| compound | symmetry | case | method | remark | result |
|---|---|---|---|---|---|
| L21 Ni2CuSb | - | neutral copper-on-nickel antisite defect, 32-atom host supercell | DFT (LDA) | - | density of states N(E) averaged over approximately E_F ± 0.4 eV 0.498 states/eV per atom |
| ZrNb3V8 | No. 156 | tantalum substitutional on vanadium (site 2 of 4), on 1 of 24 sublattice sites | DFT-PBEsol | - | density of states N(E) averaged over approximately E_F ± 0.4 eV 1.118 states/eV per atom |
| Hf2Ta4C5 | No. 12 | silicon substitutional on carbon (next to 6 Hf), on 1 of 15 sublattice sites | r²SCAN+rVV10 | - | density of states N(E) averaged over approximately E_F ± 0.4 eV 0.312 states/eV per atom |
| Nb4O5 | No. 137 | - | AM05 | - | density of states N(E) averaged over approximately E_F ± 0.4 eV 0.318 states/eV per atom |
| Ba3ZrRu2O9 | No. 194 | silver substitutional on ruthenium, on 1 of 4 sublattice sites | DFT (r2SCAN) | - | density of states N(E) averaged over approximately E_F ± 0.4 eV 0.477 states/eV per atom |
| MgTiCu4In2 | No. 123 | neutral vacant copper site, 32-atom host supercell | hybrid DFT (HSE06) | - | density of states N(E) averaged over approximately E_F ± 0.4 eV 0.297 states/eV per atom |
| Zr3Nb2N5 | No. 12 | - | DFT-PBEsol | - | density of states N(E) averaged over approximately E_F ± 0.4 eV 0.343 states/eV per atom |
| Y2Au3Al4Sn | No. 21 | - | hybrid DFT (HSE06) | - | density of states N(E) averaged over approximately E_F ± 0.4 eV 0.255 states/eV per atom |
| Sr2Cu4ZnSi3 | No. 115 | neutral vacant silicon site (5-fold site), 30-atom host supercell | DFT-PBEsol | - | density of states N(E) averaged over approximately E_F ± 0.4 eV 0.412 states/eV per atom |
| MnFe5Co6 | No. 71 | neutral vacant iron site (site 2 of 3), 24-atom host supercell | DFT (r2SCAN) | - | density of states N(E) averaged over approximately E_F ± 0.4 eV 0.422 states/eV per atom; spin polarisation near the Fermi level -37.53 %; net spin magnetic moment per cell 52.94 μ_B; highest spin moment of any atom 3.390 μ_B |
| Pt2CoPdNi4Si4 | I4mm | - | hybrid DFT (HSE06) | - | density of states N(E) averaged over approximately E_F ± 0.4 eV 0.200 states/eV per atom; highest Γ-point phonon frequency of the simulation cell 468.2 cm^-1; energy relative to the composition-weighted average of PtPdNi2Si2 and PtCoNi2Si2 in their P4mm forms -10.04 meV per atom |
| Pt2Co2SiGe | P4mm | Al substituting for Si, 1 in 4 | r²SCAN+rVV10 | - | density of states N(E) averaged over approximately E_F ± 0.4 eV 0.513 states/eV per atom; spin polarisation near the Fermi level -56.35 %; net spin magnetic moment per cell 7.548 μ_B; highest spin moment of any atom 1.455 μ_B |
| Mg2MoPd9 | No. 123 | - | r²SCAN+SOC | - | density of states N(E) averaged over approximately E_F ± 0.4 eV 0.727 states/eV per atom |
| BaGa | No. 139 | tin substitutional on gallium, 3.12% Sn doping | DFT-PBEsol | doubtful: the cells may differ in a second way, such as a distortion that only some of them made, so their differences needn't come from the stated change | density of states N(E) averaged over approximately E_F ± 0.4 eV 0.709 states/eV per atom |
| LaYAuSi3 | No. 69 | copper substitutional on gold, on 1 of 4 sublattice sites | DFT (r2SCAN) | - | density of states N(E) averaged over approximately E_F ± 0.4 eV 0.333 states/eV per atom |
| HfZr2Rh2NiAl3 | No. 8 | neutral vacant rhodium site, 27-atom host supercell | DFT-PBEsol | - | density of states N(E) averaged over approximately E_F ± 0.4 eV 0.592 states/eV per atom |
| Hf2NbSnS8 | P2/m | - | rVV10 | - | density of states N(E) averaged over approximately E_F ± 0.4 eV 0.277 states/eV per atom; polycrystalline shear modulus in the Voigt-Reuss-Hill approximation 23.80 GPa; Young's modulus (Voigt–Reuss–Hill average) 59.22 GPa; ν_VRH 0.244 |
| Zr4BN2 | No. 11 | neutral native nitrogen interstitial, 28-atom host supercell | DFT (r2SCAN) | - | density of states N(E) averaged over approximately E_F ± 0.4 eV 0.355 states/eV per atom |
| Cu3Au-type Ni3In | - | silicon substitutional on nickel, on 1 of 24 sublattice sites | DFT (r2SCAN) | - | density of states N(E) averaged over approximately E_F ± 0.4 eV 0.799 states/eV per atom; spin polarisation near the Fermi level -28.26 %; highest spin moment of any atom 0.408 μ_B |
| In8N3As5 | No. 119 | germanium substitutional on arsenic (site 1 of 2), on 1 of 10 sublattice sites | DFT (r2SCAN) | - | density of states N(E) averaged over approximately E_F ± 0.4 eV 0.184 states/eV per atom |
| Ni5Cu2Au2 | No. 71 | - | DFT (r2SCAN) | - | density of states N(E) averaged over approximately E_F ± 0.4 eV 0.962 states/eV per atom; spin polarisation near the Fermi level -64.29 %; highest spin moment of any atom 0.592 μ_B |
| Hf6PdGa2 | P-62m | neutral Ar interstitial, 27-atom cell | r²SCAN+SOC | - | density of states N(E) averaged over approximately E_F ± 0.4 eV 0.696 states/eV per atom |
| Y2AuCu4Ga3 | P-4m2 | neutral Ga vacancy (5-fold site), 30-atom cell | WC | - | density of states N(E) averaged over approximately E_F ± 0.4 eV 0.539 states/eV per atom |
| La2NiCu3Si4 | No. 115 | - | SOGGA11 | - | density of states N(E) averaged over approximately E_F ± 0.4 eV 0.384 states/eV per atom |